[DFT (r2SCAN)] MoSi2 (space group I4/mmm), Mg on Mo's site, rich limits set by the pure elements or spontaneous vacancies, ignoring other compounds (remark: not checked against measurements; may not be converged with the cell's size): heat of solution of bulk magnesium at the Mo-rich limit = 3.61 eV, heat of solution of bulk magnesium at the Si-rich limit = 2.20 eV
[r2SCAN+rVV10] perovskite CaTiO₃:Zn,Ta (1 Zn_Ti + 2 Ta_Ti per 8 f.u.), most stable configuration found, fully relaxed, P1 symmetry, pseudocubic a ≤ b ≤ c (remark: not checked against measurements; the cell is polar, so this may be a frozen ferroelectric's response; includes local shifts around the defects): P_ion (formal charges) = 4.6 μC/cm²
[hybrid DFT (HSE06)] 4H-silicon carbide, pair made of an Al dopant on a Si site and antisite Si on the C sublattice, on the quasi-cubic site of C and the quasi-cubic site of Si, net spin 0 μB at charge +1 and 1 μB at charge 0 (remark: such energies were too low in their lab check): E_em for electron capture at q = +1 (vertical, if radiative) = 1.92 eV, vertical defect-to-conduction-band transition energy, initial charge 0 = 2.87 eV, vertical PL energy, valence band hole captured by the defect at q = 0 = 0.27 eV, E_abs for hole photoemission to the valence band from q = +1 (vertical) = 1.22 eV
[rev-vdW-DF2] elementary step SiH₃Cl* → SiH₂Cl* + H* on the Si termination of CoSi₂(111) at 9.9 nm⁻² Cl precoverage, surface cell area 1.12 nm² (remark: this method missed its lab check on clean surfaces' barriers; the layer has a lower arrangement that the search missed; the surface itself rearranges; the layer rearranges into a higher form than its reference, and a lower one may exist; may include a further rebuilding of the surface; DFT didn't follow the whole path; the clean surface's value is doubtful): transition-state destabilization relative to the clean surface, both energies referenced to the gas (positive = less stable) = 1.31 eV
[PBEsol on HSE06 geometries] ZrSiO4 (space group I41/amd), vacancy of Si, charge 0, spin 1, about C1 symmetry, nucleus: Si with 4 O at 1.62 to 1.64 Å, 3.07 Å from the atom with the most spin (remark: a lower, rearranged state exists; the state is in doubt; the isotropic part lacks core polarization): isotropic part of the ²⁹Si hyperfine tensor = 0.71 MHz, ²⁹Si dipolar hyperfine coupling T (A∥ = a_iso + 2T) = -0.38 MHz
[rev-vdW-DF2//r2SCAN+rVV10] non-crystalline Si₂N₂O with functional groups at areal densities of 1.7 nm⁻² (NH₂), 3.4 nm⁻² (OH) and 3.4 nm⁻² (NH), etch step (*N)(*O)2Si(NH2) + HF(g) → (*N)(*O)SiF(NH2) + *OH (HF breaking the Si-O back bond, with a neighbouring group of the surface as the proton's relay), Si site with initial bond lengths Si-O 1.63, 1.64 Å and Si-N 1.71, 1.72 Å, breaking the 1.63 Å bond, 1.18 nm² cell (remark: r2SCAN+rVV10 missed its lab check on barriers; its edge-sharing tetrahedra may be unusually reactive; one patch of a glass that a learned potential made; one site of one small amorphous model; the surface is metastable, as it has a lower form): ΔE‡ relative to the adsorbed reactants = 1.65 eV, TS energy relative to isolated reactants = 0.71 eV, reverse activation energy = 0.95 eV
[harmonic transition-state theory on RPBE//rev-vdW-DF2] the reaction Rh(C2H4)2(Cp)* → Rh(C2H4)2* + (Cp)* on Rh(111) precovered with 5.1 O per nm², 1.57 nm² cell (remark: only an estimate, as no saddle converged; may be too fast, as any rise to the separated fragments isn't counted): log10 k_fwd (s⁻¹) at 200 °C = -3.2, log10 k_fwd (s⁻¹) at 300 °C = -0.5, log10 k_fwd (s⁻¹) at 400 °C = 1.4
[r2SCAN+rVV10] low-cristobalite SiO₂(101) (single-silanol coverage: 4.9 nm⁻²), band of the Si-O stretch of O bonded to Hf and Si (mixed with the Hf-O stretch of O bonded to Hf and Si; one mode per cell) at the reacting site before the step O-HfCl2(OH)* + H2O → O-HfCl(OH)2* + HCl (earlier: HfCl4 binds at O-H and loses Cl as HCl, then H2O replaces the grafted group's Cl with OH, releasing HCl), cell area 1.6 nm² (remark: such values missed their lab check in r2SCAN+rVV10): ω_harm = 1016 cm^-1, harmonic wavenumber after deuteration (H → D) = 1024 cm^-1
[r2SCAN with HSE06 band edges] ferroelectric LiTaO3 (space group R3c), interstitial Fe (remark: a lower state may be missing; less sure for a partly filled d or f shell; an unsure finite-size correction; the host's gap is unsure; the guest may have taken a host atom's site): ε(5+/3+) − E_v = 1.31 eV, E_c − ε(5+/3+) = 4.13 eV
[PBEsol at r2SCAN's lattice] carbon (space group Fd3̄m), pair made of a substitutional Sn dopant and a C interstitial, charge state +1, Cs symmetry (remark: the defect has a further local mode, which wasn't calculated): mean C–C distance (defect C to 2 neighbours) = 1.332 Å
[HSE06 ΔSCF on r2SCAN geometries] monoclinic HfO2 (space group P21/c), La on Hf's site next to interstitial F, charge -2, atom: O with 2 Hf at 2.00 to 2.09 Å, 1 La at 2.35 Å, 1 F at 2.38 Å and 1 O at 2.39 Å, 2.3 Å from the defect (remark: such values missed their lab check): oxygen 1s core-electron binding energy minus its value at the same site in the defect-free lattice = -1.14 eV, O 1s BE shift referenced to the mean over O sites in the pristine host = -1.40 eV
[DFT (r2SCAN)] one additional O atom incorporated in an amorphous Ti₃₈B₂₅N₃₇ matrix, single cell, lowest-energy site, Ti neighbors at 1.93, 2.04 and 2.08 Å (remark: a most stable site has a host atom moved to another place, and a lower one may have been missed; a learned potential made the glass): AIM charge of O = -1.28 e, approximate volume change per added O atom = 6.4 Å^3, max. displacement u_max of the host atoms (reached by N) = 3.44 Å
[DFT (r2SCAN)] V_O with added F near the a-HfO₂/a-SiO₂ interface, 0.8 angstroms inside the SiO₂ (amorphous) from interface 1 (remark: one site in one model; not checked against measurements): energy change on passivation, atoms exchanged with F₂ molecules, Fermi level at midgap of amorphous HfO₂ (negative if exothermic) = -4.19 eV, ΔE_pass for HF → passivated defect + 1/2 H₂, E_F at midgap of a-HfO₂ (negative = exothermic) = -1.38 eV
[DD-PBE0 on HSE06 geometries] HfZrO4 (space group Pc), Sc on Hf's site next to Y on Zr's site, polar orthorhombic phase, Hf and Zr in alternate (001) planes, charge -1, spin 1/2, about C1 symmetry, nucleus: Sc with 7 O at 2.11 to 2.33 Å, part of the defect, 2.12 Å from the atom with the most spin (remark: this charge is never the stable one): atomic spin population (Voronoi partitioning) = -0.010 electrons
[r2SCAN+rVV10] ZnEt2 adsorbed on GaAs(100)-(2×2), ending in As dimers with one H each, molecularly adsorbed at 0.78 per nm²: d_min(Zn_ads-As_surf) = 2.95 Å, largest Zn-C bond length change upon adsorption = 0.013 Å
[harmonic transition-state theory on rev-vdW-DF2] reaction chd* → cyclo[CH2CHCHCHCHCH]* + H* on Mo(110) precovered with 2.3 (EtCp) per nm², 1.75 nm² cell, chd: 1,3-cyclohexadiene (remark: this method missed its lab check on clean surfaces' barriers; any barrier to entering the layer is left out; may be too fast, as any rise to the separated fragments isn't counted): log10 of the reactive sticking probability at 300 °C, assuming no blocking by the layer = 0.0
[RPBE on r2SCAN geometries] NiSi2 (space group Fm-3m), Co migration by the vacancy mechanism, starting from Co on Si's site and a vacancy of Si, whose lowest pair has Co moved to Ni's site (remark: the same calculation in r2SCAN missed its lab check; an upper bound): Q at fixed vacancy concentration = 1.43 eV
[ωB97X-D3(BJ)] gaseous V(NtBu)H3⁺, doublet, rearranged, cation of: (tert-butylimido)trihydridovanadium (remark: lacks the spin-orbit correction): zero-point energy = 4.167 eV
[DFT-PBEsol] Ge at the Σ11 (113)[1-10] symmetric tilt grain boundary in fcc Ir, one solute atom per 0.86 nm² (remark: only its sign in r2SCAN was checked against measurements): ΔW_sep per solute atom (Rice-Wang), solute at the most stable site of either fracture surface, negative for embrittlement = -2.11 eV
[binary-encounter-Bethe (BEB) theory on G0W0 levels//ωB97X-D3(BJ)] gaseous RuF(CO)3, name: tricarbonylfluororuthenium (remark: not checked against measurements): rate coefficient for ionization by electron impact (Maxwell–Boltzmann distribution, k_BT_e = 2 eV) = 3.4e-16 m³/s, rate coefficient for ionization by electron impact (Maxwell–Boltzmann distribution, k_BT_e = 3 eV) = 2.6e-15 m³/s, rate coefficient for ionization by electron impact (Maxwell–Boltzmann distribution, k_BT_e = 5 eV) = 1.7e-14 m³/s, rate coefficient for ionization by electron impact (Maxwell–Boltzmann distribution, k_BT_e = 10 eV) = 9.4e-14 m³/s
[DFT (r2SCAN)] rhodium silicide (space group Pnma), bound I–vacancy pair, with the vacancy on the Rh site,, 5 Rh and 5 Si around I, with one Si hop giving V_Si + Si_Rh: ħω_min of the three I normal modes (frozen host) = 19 meV, second-lowest of the three local vibrational mode energies of I (host atoms fixed) = 21 meV, highest I vibrational frequency ħω in the rigid-lattice approximation = 23 meV
[rev-vdW-DF2//r2SCAN+rVV10] Ge(110), with one H on each top Ge atom, after adsorbing 0.7 O per nm², removal of one surface atom as Ge(g), 1.36 nm² cell (remark: not checked against measurements; an upper bound): ΔE_removal at the most favorable site found, with any ligands drawn from the surface = 5.64 eV
[DFT (r2SCAN)] H interstitial in amorphous In-Si-Zn-O (In:Si:Zn = 3:1:2), sample-averaged value (remark: a learned potential made the glass; the activation energy is too high, to judge by measurements on In-Ga-Zn oxides): long-range diffusion barrier relative to the most stable site, q = +1 = 1.24 eV
[DFT (r2SCAN)] Pb interface diffusion at the Rh(111) ∥ α-Al₂O₃(0001) CSL interface (Al-terminated), 3:1 heterointerface supercell, azimuthal angle 30°, misfit strain of -2.2% and -2.2% accommodated in Al₂O₃ (remark: this method missed its lab check; an idealized interface; the cell's two interfaces act on each other across the thin layer): relative energy of substitutional Pb, referenced to the most stable Pb state there = 0.00 eV, substitutional lead–rhodium vacancy pair energy relative to the most stable lead state there = 0.39 eV